## cubic BiCoS (P2_13, cubic)
r2SCAN+rVV10 results
energy of formation: -0.22 eV per atom

## rhombohedral Nb2W3Mo2 (R-3m, rhombohedral), (11-20)-oriented surface
r²SCAN results
work function: 4.60 eV

## tetragonal BaCuTe2 (P4/nmm, tetragonal), (110)-oriented surface
r2SCAN+rVV10 results
work function: 4.84 eV

## monoclinic Hf15RhSi16 (Cm, monoclinic)
r²SCAN results
bulk modulus: 150 GPa

## tetragonal ordered Cd0.5Zn0.5SnAs2 (I-4, tetragonal), (211)-oriented surface
r²SCAN results
surface energy: 0.64 J/m²

## MnP-type palladium monosilicide, (012)-oriented surface
r²SCAN results
surface energy: 1.25 J/m²

## tetragonal calcium titanium trioxide perovskite, (112)-oriented surface
HSE06, as a correction to r2SCAN results
remark: from the mean of two faces 0.3 eV apart; about 0.5 eV less on a face of like energy; the crystal distorts in a learned potential
electron affinity by HSE06: 3.54 eV
ionisation energy by HSE06 at the most stable face: 7.37 eV

## monoclinic CsBiSiS4 (P2_1/c, monoclinic)
r²SCAN results
bulk modulus: 17 GPa

## P2Te2O9 (Cc), (131) surface
r²SCAN results
surface energy: 0.75 J/m²

## hexagonal Mg2Ti3O8 (P6_3mc, hexagonal)
DD-RSH-CAM results
calculated band gap: 5.76 eV

## Cu2HgSiTeS3 (Cm)
HSE06 results
complexity factor of the holes in HSE06: 3.6
hole mass in HSE06, in the lightest direction: 0.40 mₑ
hole mass in HSE06, in the heaviest direction: 3.98 mₑ
least vertical distance from the holes' band to the next, near its edge, in HSE06: 0.13 eV
assured complexity factor of the holes in HSE06: 1.4
assured density-of-states mass of the holes in HSE06: 0.92 mₑ

## Ti3Rh5 (Pbam), (001) surface
r²SCAN results
surface energy: 2.36 J/m²

## AgAlTeSe (Cc)
r2SCAN+rVV10 results
volume: 27.1 Å³ per atom

## V3Zn (Pm-3n), (211) surface, slab: large
RPBE results
adsorption energy of H by RPBE: -0.90 eV
adsorption energy of OH by RPBE: -1.769 eV
adsorption energy of H less that of OH by RPBE: 0.87 eV

## Mg2HgZnSe4 (I-42m), (102) surface
r²SCAN results
ionization potential: 6.15 eV

## monoclinic ZnNiTe3O8 (C2, monoclinic), (111)-oriented surface, slab: large
r²SCAN results
adsorption energy of H2O by r2SCAN: -0.91 eV

## orthorhombic Y2ZnSe (Cmcm, orthorhombic), neutral missing Se atom, Se-rich conditions
r²SCAN results
defect formation energy: 4.72 eV

## rhombohedral Rb2GeTeO6 (R3, rhombohedral), (11-20)-oriented surface
band alignment in G0W0 (on r2SCAN's bands) results
ionisation energy by G0W0: 7.80 eV
electron affinity by G0W0: 2.16 eV

## tetragonal Ti2TaSi2 (P4/mbm, tetragonal)
r²SCAN results
density: 7.27 g/cm³
energy above competing phases: -6 meV/atom
cohesive energy: 6.12 eV/atom
states at Fermi level: 0.41 per eV per atom

## cubic Tm4Rh7Ge6 (Im-3m, cubic), (100)-oriented surface
r²SCAN results
surface energy: 1.88 J/m²

## Cu2GeSe2S (Cmc21), (100) surface
r2SCAN+rVV10 results
ionization potential: 4.94 eV

## orthorhombic Sc2GaS (Cmcm, orthorhombic)
r²SCAN results
bulk modulus: 94 GPa

## Pr2Rh3Si (R-3m)
r²SCAN results
remark: 4f moments left out
net moment: 0.00 μB per atom

## monoclinic Hf4CO (P2_1/c, monoclinic), F interstitial
r²SCAN results
binding energy of one added F atom: 3.14 eV
volume that one added F atom takes up: 8.4 Å³
change of the cell's net moment with one F atom added: 0.00 μB